compound & symmetry & system & functional & remark & result \\
\hline
HfSnS$_{2}$Te$_{2}$ & P-3m1 & (0001) plane strained biaxially by +2% & r2SCAN+D3(BJ) & doubtful & E(ε) − E(0) 7.537 meV/atom \\
Cu6V2S4TeSe3 & Cm & +1% biaxial strain in the (001) plane & SevenNet-0+D3(BJ) (machine-learned potential) & - & E(ε) − E(0) 0.771 meV/atom; avg. in-plane stress (+ = tension) 0.608 GPa \\
Ge6Se5Te & C2/m & -1% uniaxial strain along [010] & MACE-MPA-0 (machine-learned potential) & - & E(ε) − E(0) 0.385 meV/atom; uniaxial stress σ (positive in tension) -0.516 GPa \\
magnesium cadmium zinc oxide MgCdZn$_{4}$O$_{6}$ & P3 & (0001) plane strained biaxially by +1.5% & r2SCAN & - & E(ε) − E(0) 3.042 meV/atom; avg. in-plane stress (+ = tension) 2.916 GPa \\
BaSrCo4P8 & P4/mmm & +3% biaxial strain in the (001) plane, other dimensions held & PBEsol & doubtful & E(ε) − E(0) 23.54 meV/atom \\
Ba2UP2O10 & C2/m & +2.25% biaxial strain in the (100) plane & r2SCAN+D3(BJ)-ATM & - & E(ε) − E(0) 4.220 meV/atom; avg. in-plane stress (+ = tension) 1.868 GPa \\
SnGeSSe & P2$_{1}$/m & (001) plane strained biaxially by +2% & rev-vdW-DF2 & - & E(ε) − E(0) 4.782 meV/atom; avg. in-plane stress (+ = tension) 1.583 GPa \\
Pb3SnSeTe2S & Pmm2 & +1.6% biaxial strain in the (001) plane & PET-OMAD-S (machine-learned potential) & - & E(ε) − E(0) 3.707 meV/atom; avg. in-plane stress (+ = tension) 1.215 GPa \\